DFT (LDA) gives a neutral Sn vacancy (VSn) (site 1 of 2) in Sn3N4 in #159 (periodic cell with 28 atoms) a net spin moment of the cell of 4 μB and a largest spin moment on one atom of 0.976 μB.
DFT (PBEsol) gives the (110) L10 MnGa surface in #123 (t_film = 3.8 Å) a density of states within about 0.2 eV of the Fermi level of 0.995 states/eV per atom, a spin polarisation near the Fermi level of -62.16 % and a largest spin moment on one atom of 3.631 μB.